Formula  Case  Functional  Remark  Quadrupole coupling C_Q of ²H [MHz]  Field-gradient asymmetry η
amorphous InGaZnO₄  H atom (of a hydroxyl; nearest O at 0.987 and 1.95 Å; its O has Zn at 2.03 Å (which has 3 O), In at 2.26 Å (5 O), In at 2.27 Å (6 O)) at an O vacancy holding two H (charge +2; as one H on metal and a hydroxyl; the missing O was bonded to 3 In and 1 Zn; nearest metals In at 1.8 Å, Zn at 2.0 Å, In at 2.4 Å, In at 2.6 Å and Ga at 3.5 Å)  LAK on r2SCAN geometries  such values missed their lab check, which had only other elements; a learned potential made the glass; includes a lasting rearrangement of the glass  0.235  0.01